ZnO (wurtzite), Li content 8.33% and Y content 8.33% of cation sites (zero stress, one Zn$_{40}$Li$_{4}$Y$_{4}$O$_{48}$ special quasirandom structure (SQS), single-domain) was studied in LDA (remark: the same calculation in r2SCAN+rVV10 missed its lab check), where its d33 equals 21.0 pm/V, its d31 equals -9.8 pm/V, its d15 equals -16.8 pm/V and its film piezoelectric modulus d33,f under substrate clamping, along c equals 9.27 pm/V.
Within r2SCAN, polar orthorhombic (Pca21) ZrO$_{2}$ with Si on 3.12% of the cation sites and Sn on 3.12% of the cation sites (at zero stress, single quasirandom Zr$_{30}$SiSnO$_{64}$ supercell without domain walls, tensor axes: 1 long axis, 3 along P (P = 0 in fluorite)) (remark: not checked against measurements) is found to have a d33 of -2.9 pm/V, a d31 of -7.5 pm/V, a d32 of -2.8 pm/V, a d15 of -8.2 pm/V, a d24 of 10.8 pm/V and a film piezoelectric modulus d33,f under substrate clamping, along c of -5.38 pm/V.
Within LDA, polar orthorhombic (Pca21) HfO2 with Y on 6.25% of the cation sites and compensating vacancies on 1.56% of the O sites, with the dopants filling adjacent cation planes in turn, normal to the polar phase's b axis (stress-free, Hf30Y2O63 cell, single domain, axis 1 the long one and 3 along the polarization as counted from fluorite) (remark: not checked against measurements) is found to have a d33 of -3.1 pm/V, a d31 of -1.0 pm/V, a d32 of -2.2 pm/V, a d15 of -1.6 pm/V, a d24 of 7.4 pm/V and a film piezoelectric modulus d33,f under substrate clamping, along c of -4.18 pm/V.
polar orthorhombic (Pca21) HfO2 with C on 3.12% of the anion sites and compensating vacancies on 3.12% of the O sites (stress-free, Hf32C2O60 cell, single domain, axis 1 the long one and 3 along the polarization as counted from fluorite) was studied in r2SCAN (remark: not checked against measurements), where its d33 equals -1.5 pm/V, its d31 equals -3.1 pm/V, its d32 equals -1.1 pm/V, its d15 equals -1.0 pm/V, its d24 equals 8.2 pm/V and its film piezoelectric modulus d33,f under substrate clamping, along c equals -2.77 pm/V.
Within r2SCAN, polar orthorhombic (Pca21) ZrO$_{2}$ with Y on 6.25% of the cation sites and Mo on 3.12% of the cation sites (at zero stress, single quasirandom Zr$_{29}$Y$_{2}$MoO$_{64}$ supercell without domain walls, tensor axes: 1 long axis, 3 along P (P = 0 in fluorite)) (remark: not checked against measurements) is found to have a d33 of -2.7 pm/V, a d31 of -8.4 pm/V, a d32 of -3.6 pm/V, a d15 of -5.7 pm/V, a d24 of 8.4 pm/V and a film piezoelectric modulus d33,f under substrate clamping, along c of -5.62 pm/V.
polar orthorhombic (Pca21) Hf$_{0.5}$Zr$_{0.5}$O$_{2}$ with Sc on 12.5% of the cation sites and Mo on 6.25% of the cation sites (at zero stress, single quasirandom Hf$_{13}$Zr$_{13}$Sc$_{4}$Mo$_{2}$O$_{64}$ supercell without domain walls, tensor axes: 1 long axis, 3 along P (P = 0 in fluorite)) was studied in r2SCAN+rVV10 (remark: not checked against measurements), where its d33 equals -2.8 pm/V, its d31 equals -5.7 pm/V, its d32 equals -2.6 pm/V, its d15 equals -5.5 pm/V, its d24 equals 7.6 pm/V and its film piezoelectric modulus d33,f under substrate clamping, along c equals -4.93 pm/V.
polar orthorhombic (Pca21) ZrO$_{2}$ with Ga on 9.38% of the cation sites and V on 9.38% of the cation sites (at zero stress, single quasirandom Zr$_{26}$Ga$_{3}$V$_{3}$O$_{64}$ supercell without domain walls, tensor axes: 1 long axis, 3 along P (P = 0 in fluorite)) was studied in PBEsol (remark: not checked against measurements), where its d33 equals 0.2 pm/V, its d31 equals -7.6 pm/V, its d32 equals -3.0 pm/V, its d15 equals -9.0 pm/V, its d24 equals 13.0 pm/V and its film piezoelectric modulus d33,f under substrate clamping, along c equals -2.74 pm/V.